Calculated properties

crystal; system; functional; result
silicon (100) surface in the 2×1 reconstruction with one chlorine atom at each end of every dimer; etch step (*Si)2(*SiCl)SiCl + HF(g) → (*Si)2(*SiCl)SiF + HCl(g) (HF replacing Cl), simulation box with 1.18 nm² in-plane area; r²SCAN+rVV10; "dipole change Δμ per cell along the outward surface normal (TS minus starting surface) 0.10 e Å; partial atomic charge (Hirshfeld) of the reacting Si in the transition structure 0.14 e; partial atomic charge (Hirshfeld) of the reacting Cl in the transition structure -0.03 e; partial atomic charge (Hirshfeld) of the reacting F in the transition structure -0.15 e; partial atomic charge (Hirshfeld) of the reacting H in the transition structure 0.09 e; shift in the out-of-plane dipole per cell relative to the pre-step surface (positive toward vacuum, after reaction and loss of any volatile product) -0.03 e Å"
α-cristobalite SiO2(101) surface with 4.9 single silanols/nm²; etch step (*O)3Si(OCH3) + HF(g) + H2O(g) → (*O)3SiF + CH3OH(g) + H2O(g) (HF replacing OCH3, with H2O as the proton's relay), simulation box with 1.63 nm² in-plane area; r²SCAN+rVV10; shift in the out-of-plane dipole per cell relative to the pre-step surface (positive toward vacuum, after reaction and loss of any volatile product) -0.12 e Å